Within r2SCAN, Mg5 O30 Ti13 (space group Pm) is found to have a formation energy of -3.27 eV/atom.

Within r2SCAN+rVV10, Hf1 Pa1 Tc2 (space group Fm-3m) is found to have a magnetic moment of 0.00 μB/atom.

Within r2SCAN, the (011) surface of Sr2FeIrO6 (space group P-1) is found to have a surface energy of 1.31 J/m2.

The (021) surface of Ni3B (space group Pnma) (no spin) was studied in r2SCAN, where its surface energy equals 2.57 J/m2.

Within r2SCAN, interstitial Cl in Zr5Ga2C3 (space group R-3m) (remark: with one Ga atom pushed out of its site) is found to have a volume that one added Cl atom takes up of 5.8 Å³.

Cr1 Mo1 P2 (space group Pmn21) was studied in r2SCAN, where its calculated band gap equals 0.00 eV.

La1 Si1 Te3 (space group P21/c) was studied in r2SCAN+rVV10, where its shear modulus equals 19 GPa and its Young's modulus equals 49 GPa.

The (100) surface plane of Cu1 Ir2 Tm2 (space group Immm) was studied in r2SCAN, where its surface energy equals 1.76 J/m2.

FeSi2 (space group Cmce) was studied in r2SCAN+rVV10, where its shear modulus equals 149 GPa and its Young's modulus equals 358 GPa. In the lab, it shows a Young's modulus of 205 GPa.

Within r2SCAN, ScHf3N (space group Pm-3m) is found to have a bulk modulus of 137 GPa.

Within HSE06, PZT 80/20 (space group Cm) is found to have a calculated band gap with spin-orbit coupling of 3.79 eV, a density of 7.84 g/cm³ and an energy above competing phases of 41 meV/atom.

Within r2SCAN+rVV10, neutral Vac_Se in Nb2 Se4 V1 (space group C2/m) is found to have a change of the net moment by a vacancy of 0.11 μB.

Within r2SCAN+rVV10, Ti2BN (space group Cmcm) is found to have a volume of 10.0 Å³/atom.

Within r2SCAN, the (111) surface plane of Mg2 Ru1 Y3 (space group Cmmm) is found to have a surface energy of 1.04 J/m2.

BaThN2 (space group R-3m) was studied in r2SCAN+rVV10 (remark: without spin-orbit coupling), where its calculated band gap equals 0.22 eV.

TiP-type hafnium monophosphide (space group P63/mmc) was studied in r2SCAN, where its density equals 9.68 g/cm³, its energy above competing phases equals -151 meV/atom, its cohesive energy equals 6.31 eV/atom and its states at Fermi level equals 0.27 per eV per atom. Experiment gives it a density of 9.78 g/cm³ (hexagonal, theoretical density).

Ga2 Se5 (space group C2/m) was studied in r2SCAN+D4, where its volume equals 25.1 Å³/atom.

Ca3Sn2O7 (space group Cmc21) was studied in HSE06, where its formation energy equals -2.41 eV/atom.

marcasite-type ruthenium dinitride was studied in PBEsol, where its density equals 8.13 g/cm³, its energy above competing phases equals 182 meV/atom and its states at Fermi level equals 0.35 per eV per atom.

Mo4 Na4 O16 Th1 (space group I41/a) was studied in r2SCAN, where its formation energy equals -2.47 eV/atom.

The (110) surface plane of half-Heusler ZrRuSb was studied in r2SCAN, where its surface energy equals 1.45 J/m2.

oxalonitrile (space group Pbca) was studied in r2SCAN+rVV10, averaged at 300 K, where its mean hole mass equals 3.99 mₑ.

Sc3 Se1 (space group Pnma) was studied in r2SCAN+rVV10, where its formation energy equals -0.91 eV/atom.

Hf12 O32 Sn3 Tc1 (space group C2) was studied in r2SCAN, where its density equals 8.88 g/cm³, its energy above competing phases equals 39 meV/atom and its cohesive energy equals 7.09 eV/atom.